Relaxed structures from a DFT study of O on C's site at the 30° Shockley partial in C (Fd-3m)

They can include metastable forms and reference structures, such as a clean host or a free molecule. Learned potentials proposed many of the starting structures, and made any amorphous part.

The defect in the dipole's cell (C575O, charge +1, net moment 1 μB), relaxed in r2SCAN:
576
Lattice="13.4648 -12.3769 0.6472 12.7765 12.3769 -0.4994 0 0 10.0687" pbc="T T T"
C 7.854 5.922 -0.179
C 10.812 3.855 -0.058
C 16.623 4.379 -0.074
C 12.254 5.914 -0.054
C 16.612 5.911 -0.084
C 9.324 6.438 -0.111
C 18.057 6.427 -0.125
C 9.333 7.997 -0.097
C 9.403 1.784 -0.024
C 13.777 1.801 0.013
C 10.848 2.312 -0.017
C 15.214 2.32 -0.01
C 15.183 3.859 -0.042
C 12.266 4.371 -0.045
C 13.71 6.424 -0.05
C 13.717 7.964 -0.035
C 10.808 8.5 -0.041
C 15.169 8.471 -0.043
C 15.192 10.01 -0.007
C 10.843 10.051 0.006
C 12.324 10.553 0.032
C 8.117 -0.292 0.134
C 12.399 -0.261 0.086
C 9.509 0.238 0.076
C 13.833 0.257 0.067
C 8.142 -1.854 0.207
C 6.737 -3.944 0.313
C 6.735 -2.456 0.304
C 19.821 -2.298 0.339
C 5.281 -4.432 0.376
C 19.835 -3.849 0.368
C 3.851 -1.86 0.468
C 21.305 -1.805 0.502
C 21.266 -0.327 0.483
C 3.887 -0.282 0.56
C 2.507 0.252 0.624
C 2.632 1.816 0.742
C 25.884 -0.257 0.765
C 24.468 0.288 0.795
C 4.132 2.317 0.804
C 4.162 3.864 0.864
C 21.691 2.367 0.989
C 21.692 3.903 1.011
C 5.645 4.359 0.977
C 7.12 6.45 1.042
C 20.266 0.368 1.086
C 20.27 1.857 1.082
C 8.607 3.846 1.137
C 18.796 4.395 1.115
C 18.787 5.921 1.111
C 6.027 -0.437 1.202
C 7.184 1.746 1.154
C 8.639 2.296 1.186
C 17.386 2.333 1.204
C 13.003 3.856 1.224
C 17.358 3.87 1.174
C 10.069 4.37 1.177
C 14.45 4.371 1.215
C 10.059 5.92 1.164
C 14.438 5.909 1.205
C 11.523 6.431 1.197
C 15.886 6.421 1.186
C 11.532 7.979 1.214
C 15.889 7.953 1.195
C 12.998 8.484 1.233
C 14.581 -0.257 1.335
C 18.938 -0.231 1.323
C 11.659 0.253 1.334
C 16.017 0.265 1.307
C 11.594 1.797 1.266
C 15.955 1.807 1.251
C 13.037 2.314 1.258
C 13.032 10.028 1.276
C 14.492 10.539 1.278
C 11.762 -10.527 1.381
C 13.216 -10.02 1.387
C 13.245 -8.479 1.43
C 14.706 -7.972 1.447
C 13.235 -3.858 1.441
C 13.2 -2.317 1.408
C 10.288 -1.815 1.418
C 14.643 -1.8 1.4
C 10.228 -0.271 1.361
C 7.347 0.203 1.351
C 10.357 -7.957 1.471
C 10.356 -6.425 1.481
C 14.714 -6.428 1.465
C 11.803 -5.911 1.461
C 16.177 -5.919 1.496
C 11.789 -4.374 1.452
C 16.166 -4.372 1.486
C 8.887 -3.883 1.497
C 17.627 -3.853 1.523
C 8.861 -2.345 1.465
C 17.595 -2.305 1.476
C 19.055 -1.766 1.507
C 19.116 -6.451 1.618
C 7.459 -5.941 1.562
C 7.452 -4.42 1.558
C 6.009 -1.91 1.55
C 20.586 -4.356 1.681
C 4.558 -3.918 1.658
C 4.573 -2.394 1.672
C 22.063 -3.836 1.789
C 22.082 -2.246 1.837
C 4.739 0.213 1.794
C 23.581 -1.766 1.916
C 1.788 -0.269 1.864
C 0.373 0.265 1.901
C 23.778 -0.188 2.055
C 4.867 1.766 2.059
O 22.506 0.463 2.16
C 22.435 1.914 2.22
C 6.387 2.248 2.303
C 6.386 3.825 2.285
C 20.965 4.41 2.294
C 7.855 5.924 2.337
C 19.527 2.379 2.365
C 19.52 3.897 2.354
C 7.858 4.358 2.355
C 16.626 4.377 2.442
C 16.614 5.911 2.431
C 9.323 6.442 2.4
C 18.06 6.426 2.389
C 9.332 8.005 2.416
C 18.158 0.287 2.533
C 9.394 1.783 2.495
C 13.78 1.8 2.528
C 18.113 1.829 2.463
C 10.845 2.31 2.5
C 15.217 2.319 2.506
C 10.811 3.855 2.458
C 15.185 3.858 2.473
C 12.266 4.37 2.471
C 12.254 5.914 2.461
C 13.71 6.424 2.466
C 13.719 7.966 2.48
C 10.807 8.504 2.467
C 15.174 8.474 2.472
C 15.205 10.015 2.507
C 10.84 10.054 2.52
C 12.323 10.554 2.549
C 13.92 -10.545 2.632
C 12.406 -0.26 2.601
C 16.747 -0.247 2.588
C 9.469 0.24 2.607
C 13.839 0.257 2.581
C 11.078 -9.981 2.681
C 15.391 -10.033 2.656
C 11.083 -8.457 2.713
C 15.427 -8.49 2.707
C 12.531 -7.956 2.702
C 12.532 -6.42 2.716
C 13.985 -5.911 2.719
C 9.617 -4.388 2.743
C 13.971 -4.371 2.71
C 11.057 -3.865 2.711
C 15.424 -3.857 2.722
C 11.025 -2.325 2.678
C 15.388 -2.315 2.682
C 8.119 -1.836 2.728
C 12.461 -1.804 2.655
C 16.835 -1.791 2.688
C 8.025 -0.301 2.661
C 16.901 -7.988 2.755
C 8.185 -6.444 2.796
C 16.911 -6.436 2.774
C 9.629 -5.92 2.754
C 18.381 -5.925 2.84
C 18.375 -4.362 2.824
C 6.717 -3.902 2.833
C 6.702 -2.355 2.824
C 5.279 -4.423 2.892
C 19.849 -3.831 2.893
C 19.836 -2.262 2.873
C 3.886 -1.86 2.982
C 21.352 -1.743 3.116
C 3.992 -0.302 3.065
C 2.555 0.247 3.124
C 25.884 -0.256 3.294
C 24.475 0.286 3.337
C 2.644 1.812 3.254
C 4.137 2.31 3.317
C 4.166 3.861 3.378
C 21.387 -0.266 3.532
C 21.683 2.389 3.517
C 21.688 3.914 3.529
C 5.646 4.358 3.492
C 20.209 0.422 3.601
C 20.252 1.888 3.612
C 18.792 4.398 3.636
C 18.786 5.923 3.627
C 7.119 6.448 3.559
C 7.162 1.738 3.681
C 8.632 2.29 3.705
C 17.379 2.335 3.727
C 8.603 3.843 3.654
C 13.003 3.856 3.739
C 17.355 3.872 3.693
C 10.068 4.368 3.692
C 14.45 4.37 3.73
C 10.059 5.92 3.679
C 14.437 5.908 3.72
C 11.523 6.431 3.711
C 15.884 6.42 3.702
C 11.534 7.978 3.728
C 15.887 7.951 3.712
C 13 8.483 3.747
C 18.917 -0.22 3.828
C 11.662 0.253 3.842
C 16.006 0.265 3.832
C 11.595 1.797 3.781
C 15.95 1.808 3.771
C 13.038 2.315 3.774
C 13.035 10.025 3.789
C 14.496 10.538 3.791
C 11.764 -10.526 3.917
C 13.217 -10.018 3.911
C 13.199 -2.317 3.926
C 10.29 -1.815 3.929
C 14.641 -1.8 3.918
C 10.235 -0.27 3.868
C 14.576 -0.257 3.856
C 7.271 0.201 3.936
C 13.246 -8.477 3.951
C 10.357 -7.953 3.993
C 14.706 -7.97 3.966
C 10.356 -6.423 4.001
C 14.714 -6.427 3.984
C 11.803 -5.91 3.98
C 16.177 -5.917 4.014
C 11.788 -4.373 3.97
C 16.166 -4.37 4.003
C 8.887 -3.884 4.008
C 13.234 -3.858 3.959
C 17.629 -3.849 4.043
C 8.863 -2.345 3.976
C 17.594 -2.301 3.997
C 19.054 -1.754 4.03
C 19.117 -6.451 4.134
C 7.458 -5.941 4.07
C 7.452 -4.42 4.063
C 20.59 -4.36 4.201
C 4.553 -3.922 4.179
C 4.563 -2.402 4.208
C 5.984 -1.907 4.16
C 22.07 -3.859 4.311
C 22.104 -2.308 4.379
C 23.599 -1.807 4.438
C 1.8 -0.271 4.371
C 4.66 0.219 4.378
C 0.384 0.262 4.409
C 5.971 -0.434 4.524
C 23.699 -0.245 4.566
C 4.846 1.775 4.588
C 22.27 0.306 4.652
C 22.366 1.861 4.733
C 6.379 2.259 4.823
C 6.382 3.827 4.803
C 20.961 4.418 4.815
C 19.521 2.379 4.907
C 19.516 3.906 4.879
C 7.858 4.357 4.872
C 7.855 5.92 4.854
C 16.611 5.911 4.947
C 9.326 6.433 4.918
C 18.056 6.428 4.905
C 9.339 7.986 4.935
C 9.403 1.784 5.009
C 13.776 1.801 5.045
C 18.109 1.834 4.985
C 10.849 2.312 5.015
C 15.212 2.32 5.023
C 10.813 3.855 4.975
C 15.181 3.86 4.99
C 12.266 4.371 4.987
C 16.621 4.38 4.959
C 12.255 5.913 4.977
C 13.71 6.423 4.983
C 13.718 7.963 4.997
C 10.814 8.491 4.987
C 15.169 8.47 4.989
C 10.855 10.034 5.038
C 15.193 10.01 5.026
C 13.925 -10.547 5.148
C 12.398 -0.26 5.119
C 16.748 -0.245 5.107
C 9.509 0.238 5.11
C 13.831 0.257 5.099
C 18.17 0.292 5.069
C 12.33 10.548 5.064
C 11.046 -10.012 5.2
C 15.395 -10.035 5.172
C 11.07 -8.473 5.232
C 15.429 -8.491 5.222
C 12.524 -7.964 5.22
C 12.529 -6.424 5.234
C 13.983 -5.913 5.237
C 13.97 -4.372 5.228
C 11.055 -3.863 5.228
C 15.423 -3.857 5.239
C 11.022 -2.323 5.196
C 15.386 -2.314 5.2
C 8.142 -1.854 5.24
C 12.457 -1.804 5.172
C 16.834 -1.79 5.208
C 8.117 -0.292 5.167
C 16.902 -7.99 5.271
C 8.183 -6.435 5.314
C 16.911 -6.437 5.29
C 9.627 -5.917 5.272
C 9.615 -4.385 5.261
C 18.376 -4.363 5.341
C 6.736 -3.944 5.346
C 6.735 -2.456 5.337
C 18.381 -5.926 5.356
C 5.281 -4.432 5.407
C 19.85 -3.832 5.41
C 19.845 -2.257 5.396
C 3.852 -1.861 5.502
C 21.376 -1.773 5.638
C 3.887 -0.282 5.595
C 2.507 0.251 5.659
C 25.883 -0.261 5.796
C 24.467 0.27 5.832
C 2.633 1.816 5.778
C 4.132 2.316 5.839
C 21.516 -0.216 5.92
C 4.163 3.863 5.898
C 21.67 2.394 6.037
C 21.685 3.915 6.048
C 5.644 4.358 6.011
C 18.781 5.934 6.144
C 7.12 6.444 6.075
C 6.027 -0.438 6.236
C 7.184 1.745 6.188
C 20.229 1.913 6.158
C 8.639 2.296 6.22
C 17.37 2.343 6.245
C 8.607 3.844 6.171
C 17.349 3.88 6.209
C 10.07 4.367 6.21
C 14.449 4.371 6.249
C 18.785 4.419 6.152
C 10.061 5.914 6.197
C 14.437 5.909 6.238
C 11.525 6.427 6.23
C 15.885 6.421 6.219
C 11.537 7.971 6.248
C 15.889 7.954 6.228
C 15.997 0.266 6.347
C 11.594 1.797 6.3
C 15.945 1.811 6.287
C 13.036 2.315 6.292
C 13.003 3.857 6.258
C 13 8.481 6.267
C 13.035 10.023 6.31
C 14.493 10.537 6.313
C 11.758 -10.538 6.424
C 13.213 -10.025 6.423
C 13.198 -2.317 6.443
C 14.639 -1.8 6.435
C 10.228 -0.27 6.395
C 14.571 -0.256 6.371
C 18.884 -0.211 6.355
C 7.347 0.202 6.385
C 11.658 0.253 6.368
C 13.243 -8.482 6.466
C 10.353 -7.955 6.509
C 14.705 -7.973 6.482
C 10.355 -6.424 6.517
C 14.713 -6.429 6.5
C 11.802 -5.911 6.497
C 16.176 -5.919 6.531
C 11.788 -4.374 6.487
C 16.165 -4.372 6.52
C 8.886 -3.882 6.531
C 13.233 -3.858 6.476
C 8.861 -2.344 6.499
C 17.592 -2.303 6.513
C 10.288 -1.814 6.453
C 19.05 -1.754 6.545
C 20.211 0.436 6.495
C 7.456 -5.935 6.597
C 7.451 -4.416 6.591
C 17.627 -3.851 6.559
C 6.009 -1.911 6.585
C 19.117 -6.453 6.652
C 20.592 -4.368 6.715
C 4.557 -3.918 6.691
C 4.573 -2.394 6.706
C 22.077 -3.873 6.825
C 4.739 0.212 6.829
C 22.11 -2.329 6.881
C 23.614 -1.821 6.949
C 1.786 -0.271 6.898
C 0.368 0.26 6.934
C 23.746 -0.256 7.068
C 22.367 0.276 7.124
C 4.867 1.764 7.093
C 22.395 1.856 7.233
C 6.387 2.247 7.337
C 6.385 3.823 7.319
C 20.961 4.425 7.33
C 19.505 2.452 7.402
C 19.504 3.939 7.393
C 7.858 4.354 7.389
C 7.855 5.916 7.371
C 9.327 6.429 7.436
C 18.057 6.433 7.426
C 9.394 1.783 7.53
C 18.096 1.848 7.499
C 10.845 2.31 7.535
C 15.212 2.321 7.542
C 10.811 3.854 7.494
C 15.182 3.861 7.509
C 12.266 4.37 7.507
C 16.622 4.382 7.478
C 12.255 5.913 7.497
C 16.611 5.914 7.467
C 13.711 6.424 7.502
C 9.338 7.977 7.451
C 13.719 7.965 7.516
C 10.813 8.488 7.507
C 15.174 8.473 7.507
C 15.205 10.015 7.542
C 12.404 -0.259 7.637
C 16.724 -0.244 7.626
C 9.469 0.241 7.641
C 13.835 0.258 7.618
C 18.118 0.284 7.572
C 13.777 1.802 7.564
C 10.851 10.03 7.556
C 12.325 10.546 7.585
C 13.918 -10.549 7.666
C 11.054 -10.013 7.708
C 15.39 -10.035 7.69
C 11.074 -8.473 7.745
C 15.426 -8.492 7.741
C 12.524 -7.964 7.735
C 12.529 -6.425 7.75
C 13.969 -4.372 7.744
C 11.057 -3.863 7.745
C 11.025 -2.324 7.713
C 15.384 -2.316 7.717
C 12.46 -1.804 7.69
C 16.829 -1.791 7.723
C 8.025 -0.301 7.696
C 16.9 -7.989 7.789
C 8.185 -6.436 7.832
C 16.91 -6.438 7.808
C 9.629 -5.916 7.789
C 13.983 -5.914 7.753
C 9.618 -4.386 7.778
C 15.422 -3.858 7.756
C 8.119 -1.835 7.763
C 18.381 -5.927 7.873
C 5.277 -4.42 7.928
C 18.376 -4.365 7.855
C 6.717 -3.9 7.869
C 19.852 -3.839 7.921
C 6.702 -2.355 7.859
C 19.852 -2.271 7.899
C 3.886 -1.86 8.017
C 21.393 -1.791 8.116
C 3.991 -0.302 8.099
C 2.552 0.246 8.158
C 20.273 0.426 8.194
C 25.872 -0.263 8.324
C 21.593 -0.232 8.309
C 2.643 1.811 8.288
C 24.455 0.267 8.359
C 4.137 2.308 8.351
C 4.165 3.859 8.412
C 21.683 2.392 8.529
C 5.645 4.356 8.526
C 20.261 1.9 8.572
C 21.691 3.913 8.558
C 7.118 6.442 8.592
C 7.162 1.738 8.716
C 8.632 2.29 8.74
C 8.603 3.842 8.69
C 17.353 3.878 8.73
C 10.068 4.367 8.73
C 18.789 4.414 8.674
C 10.059 5.917 8.717
C 18.783 5.931 8.668
C 15.884 6.421 8.738
C 15.887 7.952 8.748
C 18.965 -0.213 8.794
C 11.595 1.797 8.817
C 15.949 1.81 8.808
C 13.037 2.315 8.81
C 17.377 2.34 8.762
C 13.003 3.856 8.776
C 14.449 4.371 8.767
C 14.437 5.909 8.757
C 11.524 6.429 8.75
C 11.534 7.976 8.767
C 12.999 8.482 8.785
C 13.034 10.025 8.825
C 14.495 10.538 8.827
C 11.753 -10.541 8.939
C 13.21 -10.025 8.941
C 10.235 -0.269 8.903
C 14.574 -0.256 8.894
C 11.662 0.253 8.878
C 16.001 0.265 8.868
C 13.242 -8.482 8.983
C 10.355 -7.955 9.022
C 14.704 -7.973 8.999
C 10.356 -6.424 9.033
C 14.713 -6.429 9.017
C 11.802 -5.911 9.013
C 16.176 -5.919 9.047
C 11.788 -4.374 9.004
C 16.166 -4.371 9.036
C 8.887 -3.882 9.043
C 13.234 -3.858 8.994
C 8.863 -2.345 9.011
C 13.199 -2.317 8.961
C 17.598 -2.3 9.022
C 10.29 -1.814 8.964
C 14.64 -1.8 8.953
C 19.065 -1.757 9.043
C 7.271 0.201 8.97
C 7.458 -5.938 9.106
C 7.452 -4.418 9.099
C 17.629 -3.851 9.073
C 19.116 -6.456 9.168
C 20.587 -4.374 9.23
C 4.553 -3.921 9.215
C 4.562 -2.401 9.243
C 5.984 -1.907 9.195
C 22.071 -3.877 9.336
C 22.093 -2.344 9.378
C 1.796 -0.271 9.405
C 4.66 0.219 9.412
C 0.377 0.261 9.44
C 23.596 -1.819 9.469
C 5.971 -0.434 9.559
C 23.695 -0.259 9.6
C 22.271 0.276 9.626
C 4.845 1.775 9.622
C 22.368 1.839 9.75
C 6.382 3.828 9.838
C 20.967 4.411 9.845
C 6.379 2.259 9.858
C 19.544 2.359 9.901
C 19.526 3.893 9.902
C 7.857 4.358 9.907
C 18.126 1.828 10.01
C 16.768 -0.247 10.13
C 18.208 0.293 10.069
C 13.922 -10.548 10.179
C 11.044 -10.019 10.221
C 15.393 -10.036 10.204
C 11.023 -2.324 10.23
C 15.39 -2.314 10.233
C 12.458 -1.804 10.207
C 16.842 -1.789 10.236
C 11.069 -8.477 10.26
C 15.427 -8.493 10.255
C 12.523 -7.966 10.251
C 16.9 -7.991 10.305
C 8.185 -6.439 10.349
C 12.529 -6.425 10.267
C 16.909 -6.44 10.324
C 9.628 -5.918 10.305
C 13.983 -5.913 10.27
C 9.615 -4.385 10.295
C 13.971 -4.371 10.261
C 11.055 -3.863 10.263
C 15.425 -3.857 10.273
C 18.377 -5.931 10.389
C 18.37 -4.373 10.372
